trigonal CsFeMo2O8 (P-3) / r2SCAN+U / rms displacement of Cs along c at 298 K: 0.144 Å / Cs RMS displacement ⊥ c at 298 K: 0.154 Å / rms displacement of Fe along c at 298 K: 0.144 Å / Fe RMS displacement ⊥ c at 298 K: 0.090 Å / rms displacement of Mo along c at 298 K: 0.129 Å / Mo RMS displacement ⊥ c at 298 K: 0.097 Å
Ca<sub>2</sub>TiWO<sub>6</sub> (P2<sub>1</sub>/c) / r2SCAN+U and HSE06 / high-frequency dielectric constant: 8.03 / phonon contribution to the static permittivity: 24.1 / index of refraction: 2.83 / birefringence δ: 0.164 / optical reflectivity at photon energies below E<sub>g</sub>: 0.229 / optical polarizability: 19.4 Å³ per formula unit